Calculated properties

HSE06 (partly with r2SCAN force constants) + T-matrix and Boltzmann transport predicts that a Ti dopant on a Sn site (TiSn) in rutile tin dioxide (neutral defects at 1e20 cm⁻³) (remark: the same calculation in r2SCAN missed its lab check) has an avg. phonon-defect scattering rate (ΔIFC only, f = 1.5 THz) of 0.074 ns⁻¹, an avg. phonon-defect scattering rate (ΔIFC only, f = 2 THz) of 0.40 ns⁻¹, an avg. phonon-defect scattering rate (ΔIFC only, f = 3 THz) of 41 ns⁻¹, an avg. phonon-defect scattering rate (ΔIFC only, f = 4 THz) of 36 ns⁻¹, an avg. phonon-defect scattering rate (ΔIFC only, f = 6 THz) of 16 ns⁻¹ and an avg. phonon-defect scattering rate (ΔIFC only, f = 8 THz) of 52 ns⁻¹. HSE06 (partly with r2SCAN force constants) + T-matrix and Boltzmann transport predicts that a B dopant on an Al site (BAl) in zinc-blende aluminum arsenide (neutral defects at 1e20 cm⁻³) (remark: the same calculation in r2SCAN missed its lab check) has an avg. phonon-defect scattering rate (ΔIFC only, f = 0.5 THz) of 0.0074 ns⁻¹, an avg. phonon-defect scattering rate (ΔIFC only, f = 1 THz) of 0.13 ns⁻¹, an avg. phonon-defect scattering rate (ΔIFC only, f = 1.5 THz) of 0.87 ns⁻¹, an avg. phonon-defect scattering rate (ΔIFC only, f = 2 THz) of 4.4 ns⁻¹, an avg. phonon-defect scattering rate (ΔIFC only, f = 3 THz) of 43 ns⁻¹ and an avg. phonon-defect scattering rate (ΔIFC only, f = 4 THz) of 73 ns⁻¹. HSE06 (partly with r2SCAN force constants) + T-matrix and Boltzmann transport predicts that a Cu interstitial defect (Cu_{i}) in c-boron nitride (defect charge -1, concentration 1e20 cm⁻³, carrier-phonon scattering not included) (remark: the same calculation in r2SCAN missed its lab check on dopants that give free carriers; the defect's scattering is probably a little low; from a small supercell, whose images affect the defect strongly) has an avg. phonon-defect scattering rate (ΔIFC only, f = 3 THz) of 0.49 ns⁻¹, an avg. phonon-defect scattering rate (ΔIFC only, f = 4 THz) of 1.7 ns⁻¹, an avg. phonon-defect scattering rate (ΔIFC only, f = 6 THz) of 13 ns⁻¹, an avg. phonon-defect scattering rate (ΔIFC only, f = 8 THz) of 120 ns⁻¹, an avg. phonon-defect scattering rate (ΔIFC only, f = 12 THz) of 200 ns⁻¹ and an avg. phonon-defect scattering rate (ΔIFC only, f = 16 THz) of 190 ns⁻¹. PBEsol (partly with r2SCAN force constants) + T-matrix and Boltzmann transport predicts that a F interstitial defect (F_{i}) in alpha-aluminum oxide (R-3c, no. 167) (defect charge -1, concentration 1e20 cm⁻³, carrier-phonon scattering not included) (remark: the same calculation in r2SCAN missed its lab check on dopants that give free carriers; the defect's scattering is probably a little low) has an avg. phonon-defect scattering rate (ΔIFC only, f = 2 THz) of 0.53 ns⁻¹, an avg. phonon-defect scattering rate (ΔIFC only, f = 3 THz) of 2.7 ns⁻¹, an avg. phonon-defect scattering rate (ΔIFC only, f = 4 THz) of 8.5 ns⁻¹, an avg. phonon-defect scattering rate (ΔIFC only, f = 6 THz) of 82 ns⁻¹, an avg. phonon-defect scattering rate (ΔIFC only, f = 8 THz) of 120 ns⁻¹ and an avg. phonon-defect scattering rate (ΔIFC only, f = 12 THz) of 160 ns⁻¹. HSE06 (partly with r2SCAN force constants) + T-matrix and Boltzmann transport gives a N interstitial defect (N_{i}) in 4H-silicon carbide (4H polytype, neutral, 1 unpaired electron, 1e20 defects/cm³) (remark: the same calculation in r2SCAN missed its lab check; leaves out scattering by the defect's spin or reorientation; from a small supercell, whose images affect the defect strongly) an avg. phonon-defect scattering rate (ΔIFC only, f = 2 THz) of 0.20 ns⁻¹, an avg. phonon-defect scattering rate (ΔIFC only, f = 3 THz) of 1.3 ns⁻¹, an avg. phonon-defect scattering rate (ΔIFC only, f = 4 THz) of 5.8 ns⁻¹, an avg. phonon-defect scattering rate (ΔIFC only, f = 6 THz) of 86 ns⁻¹, an avg. phonon-defect scattering rate (ΔIFC only, f = 8 THz) of 100 ns⁻¹ and an avg. phonon-defect scattering rate (ΔIFC only, f = 12 THz) of 66 ns⁻¹. PBEsol (partly with r2SCAN force constants) + T-matrix and Boltzmann transport predicts that a H interstitial defect (H_{i}) in cubic indium arsenide (F-43m, no. 216) (defect charge +1, concentration 1e20 cm⁻³, carrier-phonon scattering not included) (remark: the same calculation in r2SCAN missed its lab check on dopants that give free carriers; the defect's scattering is probably a little low; the host's gap nearly or wholly closes in this functional; rough, as an atom is too loosely held to be harmonic) has an avg. phonon-defect scattering rate (ΔIFC only, f = 0.5 THz) of 0.73 ns⁻¹, an avg. phonon-defect scattering rate (ΔIFC only, f = 1 THz) of 87 ns⁻¹, an avg. phonon-defect scattering rate (ΔIFC only, f = 1.5 THz) of 39 ns⁻¹ and an avg. phonon-defect scattering rate (ΔIFC only, f = 2 THz) of 34 ns⁻¹. r2SCAN + T-matrix and Boltzmann transport predicts that a Sb dopant on a Si site (SbSi) in beta-silicon nitride (defect charge +1, concentration 1e20 cm⁻³, carrier-phonon scattering not included) (remark: this method missed its lab check on dopants that give free carriers; the defect's scattering is probably a little low; this method makes the pure crystal's conductivity far too high) has an avg. phonon-defect scattering rate (ΔIFC only, f = 2 THz) of 0.29 ns⁻¹, an avg. phonon-defect scattering rate (ΔIFC only, f = 3 THz) of 4.3 ns⁻¹, an avg. phonon-defect scattering rate (ΔIFC only, f = 4 THz) of 6.5 ns⁻¹, an avg. phonon-defect scattering rate (ΔIFC only, f = 6 THz) of 48 ns⁻¹, an avg. phonon-defect scattering rate (ΔIFC only, f = 8 THz) of 100 ns⁻¹ and an avg. phonon-defect scattering rate (ΔIFC only, f = 12 THz) of 93 ns⁻¹. r2SCAN + T-matrix and Boltzmann transport gives a Si dopant on a Ga site (SiGa) in zinc-blende gallium phosphide (F-43m, no. 216) (defect charge +1, concentration 1e20 cm⁻³, carrier-phonon scattering not included) (remark: this method missed its lab check on dopants that give free carriers; the defect's scattering is probably a little low) an avg. phonon-defect scattering rate (ΔIFC only, f = 0.5 THz) of 0.00074 ns⁻¹, an avg. phonon-defect scattering rate (ΔIFC only, f = 1 THz) of 0.012 ns⁻¹, an avg. phonon-defect scattering rate (ΔIFC only, f = 1.5 THz) of 0.082 ns⁻¹, an avg. phonon-defect scattering rate (ΔIFC only, f = 2 THz) of 0.54 ns⁻¹ and an avg. phonon-defect scattering rate (ΔIFC only, f = 3 THz) of 11 ns⁻¹. PBEsol (partly with r2SCAN force constants) + T-matrix and Boltzmann transport gives an Al dopant on a Ge site (AlGe) in zinc-blende GeSi (ordered structure, -1 charge state, defect concentration 1×10²⁰ cm⁻³, electron-phonon scattering neglected) (remark: the same calculation in r2SCAN missed its lab check on dopants that give free carriers; the real, disordered material conducts heat much less well) an avg. phonon-defect scattering rate (ΔIFC only, f = 0.5 THz) of 0.0043 ns⁻¹, an avg. phonon-defect scattering rate (ΔIFC only, f = 1 THz) of 0.070 ns⁻¹, an avg. phonon-defect scattering rate (ΔIFC only, f = 1.5 THz) of 0.42 ns⁻¹, an avg. phonon-defect scattering rate (ΔIFC only, f = 2 THz) of 3.4 ns⁻¹, an avg. phonon-defect scattering rate (ΔIFC only, f = 3 THz) of 33 ns⁻¹ and an avg. phonon-defect scattering rate (ΔIFC only, f = 4 THz) of 24 ns⁻¹. HSE06 (partly with r2SCAN force constants) + T-matrix and Boltzmann transport predicts that a Gd dopant on a Mg site (GdMg) in magnesium oxide (MgO) (Fm-3m, no. 225) (defect charge +1, concentration 1e20 cm⁻³, carrier-phonon scattering not included) (remark: the same calculation in r2SCAN missed its lab check on dopants that give free carriers; the defect's scattering is probably a little low) has an avg. phonon-defect scattering rate (ΔIFC only, f = 2 THz) of 0.082 ns⁻¹, an avg. phonon-defect scattering rate (ΔIFC only, f = 3 THz) of 0.71 ns⁻¹, an avg. phonon-defect scattering rate (ΔIFC only, f = 4 THz) of 3.2 ns⁻¹, an avg. phonon-defect scattering rate (ΔIFC only, f = 6 THz) of 24 ns⁻¹, an avg. phonon-defect scattering rate (ΔIFC only, f = 8 THz) of 110 ns⁻¹ and an avg. phonon-defect scattering rate (ΔIFC only, f = 12 THz) of 190 ns⁻¹. HSE06 (partly with r2SCAN force constants) + T-matrix and Boltzmann transport predicts that O on Sb's site in AlSb (F-43m) (charge -1, O relaxed off the site, no free-carrier scattering, 1e20 defects/cm³) (remark: the same calculation in r2SCAN missed its lab check on dopants that give free carriers; the defect's scattering is probably a little low) has an avg. phonon-defect scattering rate (ΔIFC only, f = 0.5 THz) of 1.2 ns⁻¹, an avg. phonon-defect scattering rate (ΔIFC only, f = 1 THz) of 58 ns⁻¹, an avg. phonon-defect scattering rate (ΔIFC only, f = 1.5 THz) of 75 ns⁻¹, an avg. phonon-defect scattering rate (ΔIFC only, f = 2 THz) of 72 ns⁻¹ and an avg. phonon-defect scattering rate (ΔIFC only, f = 3 THz) of 110 ns⁻¹. PBEsol (partly with r2SCAN force constants) + T-matrix and Boltzmann transport predicts that a Mg interstitial defect (Mg_{i}) in cubic boron arsenide (defect charge +2, concentration 1e20 cm⁻³, carrier-phonon scattering not included) (remark: the same calculation in r2SCAN missed its lab check on dopants that give free carriers; from a small supercell, whose images affect the defect strongly) has an avg. phonon-defect scattering rate (ΔIFC only, f = 1.5 THz) of 0.12 ns⁻¹, an avg. phonon-defect scattering rate (ΔIFC only, f = 2 THz) of 0.41 ns⁻¹, an avg. phonon-defect scattering rate (ΔIFC only, f = 3 THz) of 2.8 ns⁻¹, an avg. phonon-defect scattering rate (ΔIFC only, f = 4 THz) of 21 ns⁻¹, an avg. phonon-defect scattering rate (ΔIFC only, f = 6 THz) of 100 ns⁻¹ and an avg. phonon-defect scattering rate (ΔIFC only, f = 8 THz) of 73 ns⁻¹. PBEsol (partly with r2SCAN force constants) + T-matrix and Boltzmann transport gives a Te substitutional (TeC) in cubic diamond (carbon) (defect charge +2, concentration 1e20 cm⁻³, carrier-phonon scattering not included) (remark: the same calculation in r2SCAN missed its lab check on dopants that give free carriers; from a small supercell, whose images affect the defect strongly) an avg. phonon-defect scattering rate (ΔIFC only, f = 4 THz) of 0.22 ns⁻¹, an avg. phonon-defect scattering rate (ΔIFC only, f = 6 THz) of 1.2 ns⁻¹, an avg. phonon-defect scattering rate (ΔIFC only, f = 8 THz) of 4.5 ns⁻¹, an avg. phonon-defect scattering rate (ΔIFC only, f = 12 THz) of 39 ns⁻¹, an avg. phonon-defect scattering rate (ΔIFC only, f = 16 THz) of 170 ns⁻¹ and an avg. phonon-defect scattering rate (ΔIFC only, f = 24 THz) of 84 ns⁻¹. r2SCAN + T-matrix and Boltzmann transport predicts that an As dopant on a P site (AsP) in zinc-blende aluminum phosphide (neutral defects at 1e20 cm⁻³) (remark: this method missed its lab check) has an avg. phonon-defect scattering rate (ΔIFC only, f = 1 THz) of 0.00095 ns⁻¹, an avg. phonon-defect scattering rate (ΔIFC only, f = 1.5 THz) of 0.0059 ns⁻¹, an avg. phonon-defect scattering rate (ΔIFC only, f = 2 THz) of 0.026 ns⁻¹, an avg. phonon-defect scattering rate (ΔIFC only, f = 3 THz) of 0.30 ns⁻¹, an avg. phonon-defect scattering rate (ΔIFC only, f = 4 THz) of 2.5 ns⁻¹ and an avg. phonon-defect scattering rate (ΔIFC only, f = 6 THz) of 4.1 ns⁻¹. PBEsol (partly with r2SCAN force constants) + T-matrix and Boltzmann transport predicts that a Na dopant on a Ga site (NaGa) in zinc-blende gallium arsenide (F-43m, no. 216) (defect charge -2, concentration 1e20 cm⁻³, carrier-phonon scattering not included) (remark: the same calculation in r2SCAN missed its lab check on dopants that give free carriers; the defect's scattering is probably a little low; rough, as an atom is too loosely held to be harmonic) has an avg. phonon-defect scattering rate (ΔIFC only, f = 0.5 THz) of 0.54 ns⁻¹, an avg. phonon-defect scattering rate (ΔIFC only, f = 1 THz) of 370 ns⁻¹, an avg. phonon-defect scattering rate (ΔIFC only, f = 1.5 THz) of 60 ns⁻¹, an avg. phonon-defect scattering rate (ΔIFC only, f = 2 THz) of 86 ns⁻¹, an avg. phonon-defect scattering rate (ΔIFC only, f = 3 THz) of 61 ns⁻¹ and an avg. phonon-defect scattering rate (ΔIFC only, f = 4 THz) of 32 ns⁻¹. PBEsol (partly with r2SCAN force constants) + T-matrix and Boltzmann transport gives interstitial Li in wurtzite GaN (P63mc) (charge +1, no free-carrier scattering, 1e20 defects/cm³) (remark: the same calculation in r2SCAN missed its lab check on dopants that give free carriers; the defect's scattering is probably a little low) an avg. phonon-defect scattering rate (ΔIFC only, f = 1 THz) of 0.022 ns⁻¹, an avg. phonon-defect scattering rate (ΔIFC only, f = 1.5 THz) of 0.12 ns⁻¹, an avg. phonon-defect scattering rate (ΔIFC only, f = 2 THz) of 0.40 ns⁻¹, an avg. phonon-defect scattering rate (ΔIFC only, f = 3 THz) of 2.6 ns⁻¹, an avg. phonon-defect scattering rate (ΔIFC only, f = 4 THz) of 20 ns⁻¹ and an avg. phonon-defect scattering rate (ΔIFC only, f = 6 THz) of 52 ns⁻¹.